DFT results

r2SCAN on r2SCAN+rVV10 geometries gives one Cl2 molecule in FSG dielectric (SiOF) with [F] = 7 at.% (Si₃₆F₈O₆₈) (lowest-energy solute site in one amorphous cell, centred 2.92 Å from the nearest atom of the solute-free host, minimum solute–host separation r(Cl–O) = 3.16 Å) (remark: not checked against measurements; the glass is a bond-switching model) a solution energy (from the free gas, negative if bound) of -0.13 eV.
RPBE on rescaled r2SCAN geometries gives boron trapped by the titanium vacancy in hexagonal Ti₂AlC [P6₃/mmc, no. 194] (B–C coordination number 3, E_f(V_Ti) included, reference states: rhombohedral α-B and elemental Ti) (remark: not checked against measurements) a solution energy (without zero-point energy) of 3.74 eV.
RPBE on r2SCAN geometries predicts that a substitutional Al impurity at the Ir site in tetragonal IrO₂ (iridium dioxide) [P4₂/mnm, no. 136] (chemical-potential range limited by precipitation of the pure elements or by vacancies forming spontaneously, without other compounds as competing phases) (remark: not checked against measurements) has a solution energy (Ir-rich, Al from bulk Al) of -5.40 eV and a solution energy (O-rich, Al from bulk Al) of -7.22 eV.
PBEsol on r2SCAN geometries predicts that Rh interstitial in a-Ru₇₂B₂₈ (optimized from starting points in the largest free-volume pockets, avg. over sites) (remark: not checked against measurements; a learned potential made the glass) has a solution energy (against bulk Rh) of 0.78 eV.
r2SCAN on r2SCAN+rVV10 geometries gives one Ar atom in organosilicate glass (SiCOH) with two methyl groups to three Si (modelled as Si27C18O45H54) (at one cell's lowest site, centred 2.71 Å from the nearest atom of the undisturbed glass, closest contact Ar to H 2.83 Å) (remark: not checked against measurements; the glass is a bond-switching model) a solution energy (from the free gas, negative if bound) of 0.01 eV.
DD-PBE0 on r2SCAN geometries predicts that Ru interstitial in a-ZrO₂ (q = +4, EF = Eg/2 above the VBM, average of the lowest-energy sites of all cells) (remark: not checked against measurements; a learned potential made the glass) has a solution energy (against a free Ru atom) of -3.76 eV.
rev-vdW-DF2 on r2SCAN+rVV10 geometries gives one He atom in organosilicate glass (SiCOH) with one methyl group to each Si (modelled as Si22C22O33H66) (at one cell's lowest site, centred 2.59 Å from the nearest atom of the undisturbed glass, closest contact He to H 2.63 Å) (remark: not checked against measurements; the glass is a bond-switching model) a solution energy (from the free gas, negative if bound) of -0.04 eV.
PBEsol on r2SCAN geometries predicts that Cu interstitial in a-Y₂O₃ (q = +2, EF = Eg/2 above the VBM, average of the lowest-energy sites of all cells) (remark: not checked against measurements; a learned potential made the glass; the glass settled further in some cells) has a solution energy (against bulk Cu) of 1.21 eV and a solution energy (against a free Cu atom) of -2.87 eV.
DD-PBE0 on r2SCAN geometries gives Ru interstitial in a-LaAlO₃ (q = +4, EF = Eg/2 above the VBM, average of the lowest-energy sites of all cells) (remark: not checked against measurements; a learned potential made the glass) a solution energy (against a free Ru atom) of -1.83 eV.
r²SCAN gives a substitutional Mo impurity at the Si site in orthorhombic NiSi (nickel monosilicide) [Pnma, no. 62] (remark: not checked against measurements) a solution energy (against bulk Mo and bulk Si) of 2.89 eV.
HSE06 on r2SCAN geometries predicts that Cu interstitial in a-CaMgSi₂O₆ (q = -1, EF = Eg/2 above the VBM, average of the lowest-energy sites of all cells) (remark: not checked against measurements; a learned potential made the glass) has a solution energy (against a free Cu atom) of 0.66 eV.
PBEsol on r2SCAN geometries gives Co in an interstitial position in hexagonal TaB₂ (tantalum diboride) [P6/mmm, no. 191] (remark: not checked against measurements; it pushes an atom of B off its site) a solution energy (against bulk Co) of 4.03 eV.
r²SCAN gives N in an interstitial position in cubic Rh (metallic rhodium) [Fm3̄m, no. 225] (ground-state site, N–Rh coordination number 6, nitrogen uptake from NH₃ with H₂ evolution) (remark: this method missed its lab check on heats of solution) a solution energy (without zero-point energy) of 2.74 eV and a solution energy (with zero-point energy) of 2.30 eV.
r2SCAN+rVV10 on r2SCAN geometries gives an extra Ru atom in amorphous sp²-bonded BN (charge +2, Fermi level at mid-gap, mean over cells' lowest sites) (remark: not checked against measurements; the glass is a bond-switching model; the glass settled further in some cells) a solution energy (against bulk Ru) of 3.97 eV and a solution energy (against a free Ru atom) of -2.70 eV.
PBEsol on r2SCAN geometries gives a substitutional Cu impurity at the Al site in cubic NiAl (nickel monoaluminide) [Pm3̄m, no. 221] (remark: not checked against measurements) a solution energy (against bulk Cu and bulk Al) of 1.15 eV.
PBE0-D3(BJ) on r2SCAN+rVV10 geometries gives one Ar atom in phosphosilicate glass with one P to eight Si (modelled as Si32P4O74) (at one cell's lowest site, centred 3.13 Å from the nearest atom of the undisturbed glass, closest contact Ar to O 3.17 Å) (remark: not checked against measurements; the glass is a bond-switching model) a solution energy (from the free gas, negative if bound) of -0.20 eV.
r²SCAN predicts that interstitial Al in a-Si:H with 10 at.% H (q = +1, EF = Eg/2 above the VBM, average of the lowest-energy sites of all cells) (remark: not checked against measurements; a learned potential made the glass; the glass settled further in some cells) has a solution energy (against bulk Al) of 0.00 eV and a solution energy (against a free Al atom) of -3.59 eV.
r2SCAN+rVV10 on rescaled r2SCAN geometries predicts that B at a vacancy trap site in cubic Cu (copper) [Fm3̄m, no. 225] (B with 12 Cu neighbors, incl. vacancy formation, μ_B from α-rhombohedral B) (remark: not checked against measurements) has a solution energy (without zero-point energy) of 1.75 eV.
r2SCAN on r2SCAN+rVV10 geometries predicts that one He atom in densified SiO₂ glass (lowest-energy solute site in one amorphous cell, centred 2.76 Å from the nearest atom of the solute-free host, minimum solute–host separation r(He–O) = 2.78 Å) (remark: not checked against measurements; the glass is a bond-switching model) has a solution energy (from the free gas, negative if bound) of 0.02 eV.
PBEsol on r2SCAN geometries predicts that an interstitial metal atom, Co, in organosilicate low-k dielectric (SiCOH) with [CH3]/[Si] = 2/3 (q = +2, EF = Eg/2 above the VBM, average of the lowest-energy sites of all cells) (remark: not checked against measurements; the glass is a bond-switching model) has a solution energy (against bulk Co) of 5.49 eV and a solution energy (against a free Co atom) of -0.33 eV.
PBEsol on r2SCAN geometries gives a substitutional Pd impurity at the Al site in tetragonal CuAl₂ (copper dialuminide) [I4/mcm, no. 140] (remark: not checked against measurements) a solution energy (against bulk Pd and bulk Al) of -0.56 eV.
PBEsol on r2SCAN geometries predicts that Cu in an interstitial position in hexagonal MoP (molybdenum monophosphide) [P6̄m2, no. 187] (remark: not checked against measurements) has a solution energy (against bulk Cu) of 3.27 eV.
optB86b-vdW on r2SCAN geometries predicts that a substitutional Si impurity at the Al site in hexagonal Ti₂AlN [P6₃/mmc, no. 194] (remark: not checked against measurements) has a solution energy (against bulk Si and bulk Al) of -0.20 eV.
rev-vdW-DF2 on r2SCAN+rVV10 geometries predicts that one HCl molecule in amorphous-phase Si₄O₅N₂ (lowest-energy solute site in one amorphous cell, centred 2.76 Å from the nearest atom of the solute-free host, minimum solute–host separation r(H–O) = 1.61 Å) (remark: not checked against measurements; a learned potential made the glass; for the intact gas, which may also react with the glass) has a solution energy (from the free gas, negative if bound) of -0.21 eV.